At the RPBE//r²SCAN+rVV10 level, the etch reaction CoCl2(s) + 2 CH4(g) → Co(CH3)2(g) + 2 HCl(g) of bulk crystalline CoCl2 [R-3m] (remark: only r2SCAN+rVV10 has a lab check's verdict) shows an overall reaction energy per atom removed of 4.60 eV.

At the r²SCAN+rVV10 level, layered hexagonal (held flat) Al0.75Sc0.25N with Ca on 2.08% of the cation sites and Hf on 2.08% of the cation sites (stress-free, one quasi-random Al34Sc12HfCaN48 cell) shows an effective coordination number of aluminum of 4.5, a mean bond length around Al of 1.973 Å, an effective coordination number of scandium of 4.9, a mean bond length around Sc of 2.107 Å, an effective coordination number of calcium of 4.9 and a mean bond length around Ca of 2.220 Å.

According to transition-state theory on r²SCAN+rVV10, the reaction C5H15N2Si* + H* → CH4 + C4H12N2Si* at a full inhibitor layer of tris(dimethylamino)(methyl)silane (bound by SiMe(NMe2)3 + H* → SiC5H15N2* + C2H7N; 1.4 per nm²) on a-SiO2 with a surface OH coverage of 4.1 per nm² (1.45 nm² cell) (remark: this method missed its lab check on layers' densities and losses; one patch of a glass that a learned potential made; the slab has a lower form) has an Arrhenius activation energy for desorption of the gaseous product at 250 °C of 0.05 eV, a log10 A (s⁻¹) for desorption of the gaseous product at 250 °C of 12.3 and a log10 of the desorption rate constant of the gaseous product in s⁻¹ at 250 °C of 11.8.

At the harmonic transition-state theory on optB88-vdW//rev-vdW-DF2 level, MoO2(NH)Cl2* → MoO2(NH)Cl* + Cl* on the Mo/N-terminated β-Mo2N(001) surface (remark: the same calculation in rev-vdW-DF2 missed its lab check on barriers) shows a base-10 logarithm of the forward reaction rate constant in s⁻¹ at 200 °C of 12.0, a base-10 logarithm of the forward reaction rate constant in s⁻¹ at 300 °C of 12.2 and a base-10 logarithm of the forward reaction rate constant in s⁻¹ at 400 °C of 12.3.

According to DFT-r2SCAN, the antiphase boundary with (110) as its boundary plane in indium antimonide [F-43m, cubic] (after sliding sideways from the ideal structure) (remark: not checked against measurements) has a planar fault energy of 223 mJ/m².

At the ωB97X-D3(BJ) level, gaseous HfH2F⁺ (singlet, cation of: fluorodihydridohafnium) shows a harmonic wavenumber of normal mode 1 of 6 in order of increasing frequency of 448 cm-1, a harmonic wavenumber of normal mode 2 of 6 in order of increasing frequency of 488 cm-1, a harmonic wavenumber of normal mode 3 of 6 in order of increasing frequency of 626 cm-1, a harmonic wavenumber of normal mode 4 of 6 in order of increasing frequency of 761 cm-1, a harmonic wavenumber of normal mode 5 of 6 in order of increasing frequency of 1882 cm-1 and a harmonic wavenumber of normal mode 6 of 6 in order of increasing frequency of 1900 cm-1.

At the DFT-r2SCAN level, Ti at the coincidence interface of Ru(0001) with Ti(0001) (one solute atom per 1.01 nm², matched at 16:13 surface cells, rotated by 13.9°, Ti strained by 2.2% and 2.2%) (remark: this method missed its lab check; an idealized interface, with no sites tried inside the Ti; the conductor would break within itself first) shows a Rice-Wang change in cleavage work per impurity atom (negative when embrittling), impurity left on the Ru side of the cleaved interface of -0.38 eV and a ΔW_sep (solute on the Ru fracture surface) of -0.06 J/m2.

According to rev-vdW-DF2, a bilayer van der Waals heterostructure of MoSe2 on WSe2 with parallel alignment and AbA BcB stacking order (sites lettered from the bottom, anions in capitals, strained to a common lattice, doped by two symmetric gates, carriers at 300 K, atoms held fixed) (remark: not checked against measurements; rough if the carriers fill a light pocket) has an E_F − E_V at p = 3×10¹³ cm⁻² of -47 meV, an E_F − E_V at p = 1×10¹³ cm⁻² of 2 meV, an E_F − E_V at p = 0.3×10¹³ cm⁻² of 40 meV, a Fermi level (CBM set to zero) when doped with 0.3×10¹³ electrons per square centimetre of -71 meV, a Fermi level (CBM set to zero) when doped with 1×10¹³ electrons per square centimetre of -38 meV and a Fermi level (CBM set to zero) when doped with 3×10¹³ electrons per square centimetre of -3 meV.

At the r²SCAN+rVV10 level, acetylacetone (enol) adsorbed on bare α-MoO3(010) (coverage 0.77 per nm², intact) shows an adsorption energy, defined as E(adsorbate/surface) − E(surface) − E(free adsorbate) of -0.46 eV.

At the RPBE on rescaled r²SCAN geometries level, the substitutional-interstitial Ti-H pair (Ti on the Mo site) in molybdenum [Im-3m, cubic] (108-site supercell) (remark: not checked against measurements) shows a binding energy (most stable structure identified, positive for attraction and negative for repulsion) of 0.212 eV.

According to PBE0-D3(BJ), the gas-phase reaction Ga(NH2)3 → Ga(NH2)2 + NH2 has a R(Ga-N_LG) in the reactant, LG = leaving group of 1.816 Å, a sum of Wiberg-Mayer bond orders to the leaving ligand of 0.95, a relaxed force constant of the dissociating bond of 310 N/m, a q_Bader(LG), reactant (LG = leaving group) of -0.56 e and a bond snapping energy (electronic, unrelaxed fragments) of 383 kJ mol⁻¹.

According to DFT-r2SCAN, H interstitial in amorphous InGaZnO4 (charge 0, with H bonded to Zn at 1.69 Å, Ga at 2.18 Å, and 2.23 Å from the nearest O) (remark: a learned potential made the glass) has a Q_B(H) of -0.15 e.